DFT results

Compound; Space group; Case; Method; Remark; Result
ordered Mg0.2Zn0.8Se; P3m1; Zn vacancy defect, site 1b at 1/3 2/3 0.7; r²SCAN with HSE06 band edges; -; "(−/2−) double acceptor level above the valence band 1.17 eV; (−/2−) double acceptor level below the conduction band 1.34 eV"
SrP2; P21/c; Ge dopant on a P site, site 4e at 0.43 0.6 0.28; DD-RSH-CAM; -; "(+/0) donor level above the valence band 0.26 eV; donor ionization energy (+/0) 1.26 eV; acceptor ionization energy (0/−) 0.75 eV; (0/−) acceptor level below the conduction band 0.77 eV"
Ga4SnS7; Pc; N dopant on a S site, site 2a at 0.22 0.24 0.93; r²SCAN with HSE06 band edges; further charges may be stable; "acceptor ionization energy (0/−) 0.78 eV; (0/−) acceptor level below the conduction band 2.47 eV"
Au2(Se2O5)(SeO3)2; C2/c; Sm dopant on an Au site, site 4c at 0.25 0.25 0; DD-RSH-CAM; 4f levels left out; "(+/0) donor level above the valence band 0.77 eV; donor ionization energy (+/0) 3.45 eV"
monoclinic HfO2; -; Zr dopant on a Hf site adjacent to a Hf vacancy defect; PBE0; "the host may rearrange around Zr_Hf–v_Hf(-1); Zr_Hf–v_Hf(-4) may not be converged"; (−/4−) transition level above the valence band 2.47 eV
AgCu2TaSe4; P-42m; interstitial H; HSE06 hybrid DFT; -; "(+/0) donor level above the valence band 0.95 eV; donor ionization energy (+/0) 1.36 eV; acceptor ionization energy (0/−) 1.21 eV; (0/−) acceptor level below the conduction band 1.11 eV"
AgZn2InS4; I-42m; Tm dopant on an Ag site; r²SCAN with HSE06 band edges; "further charges may be stable; 4f levels left out"; "(2+/0) transition level above the valence band 1.94 eV; (2+/0) transition level below the conduction band 0.24 eV"
ordered Hf0.5Zr0.5O2; Pc; F dopant on an O site adjacent to a Ga dopant on a Hf site, an ordered alloy; HSE06 hybrid DFT; the host may rearrange around F_O–Ga_Hf(-2); "(0/2−) transition level above the valence band 4.98 eV; (0/2−) transition level below the conduction band 0.60 eV"
Ba3As2P4O16; C2/c; O vacancy defect, site 8f at 0.18 0.16 0.46; r²SCAN with HSE06 band edges; further charges may be stable; "(2+/0) transition level above the valence band 2.75 eV; (2+/0) transition level below the conduction band 3.42 eV"
Y3O4Br; Cmcm; Br self-interstitial; r²SCAN with HSE06 band edges; -; "acceptor ionization energy (0/−) 2.40 eV; (0/−) acceptor level below the conduction band 3.37 eV"
ZnAl10O16; R3m; N dopant on an O site, site 9b at 0.15 0.85 0.27; HSE06 hybrid DFT; further charges may be stable; "acceptor ionization energy (0/−) 1.85 eV; (0/−) acceptor level below the conduction band 4.56 eV"
Zn2TaN3; Cmc21; Ta vacancy; HSE06 hybrid DFT; further charges may be stable; "(+/0) donor level above the valence band 2.33 eV; donor ionization energy (+/0) 1.17 eV; acceptor ionization energy (0/−) 2.68 eV; (0/−) acceptor level below the conduction band 0.82 eV; (−/3−) transition level above the valence band 2.91 eV; (−/3−) transition level below the conduction band 0.58 eV"
SrCa8As6; R-3; O dopant on an As site; r²SCAN+rVV10 with HSE06 band edges; -; "(+/0) donor level above the valence band 1.44 eV; donor ionization energy (+/0) 0.61 eV; acceptor ionization energy (0/−) 1.93 eV; (0/−) acceptor level below the conduction band 0.12 eV"
monoclinic Ga2O3; -; C dopant on an O site adjacent to a F dopant on an O site; HSE06 hybrid DFT; -; "(+/−) transition level above the valence band 3.14 eV; (+/−) transition level below the conduction band 1.05 eV"
B-Ta2O5; -; Mo in an interstitial position; DD-RSH-CAM; -; "(6+/5+) transition level above the valence band 2.19 eV; (6+/5+) transition level below the conduction band 3.51 eV; (3+/+) transition level above the valence band 4.22 eV; (3+/+) transition level below the conduction band 1.49 eV; (+/0) donor level above the valence band 4.48 eV; donor ionization energy (+/0) 1.23 eV"
LaZnPO; P4/nmm; O-on-P antisite; DD-RSH-CAM; -; "(+/−) transition level above the valence band 1.38 eV; (+/−) transition level below the conduction band 0.36 eV"
tetragonal LiBO2; -; F dopant on an O site; HSE06 hybrid DFT; -; "(+/−) transition level above the valence band 6.66 eV; (+/−) transition level below the conduction band 2.55 eV"
Pd(NO3)2; P21/c; C on O's site, site 4e at 0.33 0.19 0.96; HSE06 hybrid DFT; -; "(+/0) donor level above the valence band 0.32 eV; donor ionization energy (+/0) 3.22 eV; acceptor ionization energy (0/−) 2.14 eV; (0/−) acceptor level below the conduction band 1.40 eV"
BiCdS2Br; C2/m; H in an interstitial position; r²SCAN with HSE06 band edges; further charges may be stable; "(+/−) transition level above the valence band 2.18 eV; (+/−) transition level below the conduction band 0.40 eV"
Ca3SbBO3; P63/mmc; Si dopant on a B site; r²SCAN with HSE06 band edges; -; "(+/0) donor level above the valence band 0.77 eV; donor ionization energy (+/0) 2.12 eV; acceptor ionization energy (0/−) 1.52 eV; (0/−) acceptor level below the conduction band 1.37 eV"
Li5AlO4; Pbca; C on O's site, site 8c at 0.01 0.51 0.75; r²SCAN with HSE06 band edges; further charges may be stable; "(2+/+) double donor level above the valence band 1.95 eV; (2+/+) double donor level below the conduction band 4.68 eV; (+/0) donor level above the valence band 2.22 eV; donor ionization energy (+/0) 4.41 eV; acceptor ionization energy (0/−) 4.39 eV; (0/−) acceptor level below the conduction band 2.23 eV"
La2O2(SO4); C2/c; Mg dopant on a La site; r²SCAN with HSE06 band edges; -; "(2+/+) double donor level above the valence band 0.95 eV; (2+/+) double donor level below the conduction band 5.84 eV; (+/−) transition level above the valence band 1.35 eV; (+/−) transition level below the conduction band 5.44 eV"
RbBe2P3O10; C2/c; Al on Be's site; DD-RSH-CAM; -; "(+/−) transition level above the valence band 7.69 eV; (+/−) transition level below the conduction band 3.11 eV"
Y2OS2; P21/c; Nd on Y's site, site 4e at 0.36 0.55 0.25; HSE06 hybrid DFT; 4f levels left out; "acceptor ionization energy (0/−) 3.44 eV; (0/−) acceptor level below the conduction band 0.14 eV"